DFT results

| compound | space group | system | theory | remark | E_form [eV] |
|---|---|---|---|---|---|
| anatase TiO2 | I41/amd | neutral O interstitial, 30-atom cell, O-rich | PBEsol | - | 1.11 |
| HfNBr | - | V_N^{×} center in a sheet, 24-atom cell, μi = μi(pure element) | PBEsol | doubtful | 4.43 |
| ScInAl2N4 | R3m | neutral In-on-Sc antisite, 32-atom cell, from the pure elements | PET-MAD-S 1.6 (machine-learned potential) | - | 4.92 |
| ordered Cd0.75Zn0.25Te | P3m1, #156 | Cd_Zn^{×} center, 32-atom cell, μi = μi(pure element) | PBE | - | -0.11 |